Simulation summary

Within LDA, the MnBiO4(110) surface [I4_1/amd, No. 141] (5.1 Å film) (remark: doubtful: it includes the strain energy of another functional's geometry) is found to have a surface energy per unit area of 0.58 J/m2.